Simulation summary

ZrN (Fm-3m), dissolved Sb, rich limits set by the pure elements or spontaneous vacancies, ignoring other compounds
functional: optB86b-vdW on r2SCAN geometries
remark: the same calculation in r2SCAN missed its lab check
equilibrium activation energy for diffusion by the Zr vacancy mechanism, relative to its most stable site (Zr-rich limit): 7.27 eV
activation energy for N-vacancy-mediated diffusion at equilibrium under Zr-rich conditions, referenced to the most stable site: 2.99 eV
activation energy for Zr-vacancy-mediated diffusion at equilibrium under N-rich conditions, referenced to the most stable site: 3.83 eV
equilibrium activation energy for diffusion by the N vacancy mechanism, relative to its most stable site (N-rich limit): 10.82 eV

ZrSi2 (No. 63), Ti impurity, rich limits from the elemental reference phases or the onset of spontaneous vacancy formation, neglecting secondary compound phases
functional: PBEsol on r2SCAN geometries
remark: the same calculation in r2SCAN missed its lab check
equilibrium activation energy for diffusion by the Zr vacancy mechanism, relative to its most stable site (Zr-rich limit): 9.66 eV
activation energy for Zr-vacancy-mediated diffusion at equilibrium under Si-rich conditions, referenced to the most stable site: 6.50 eV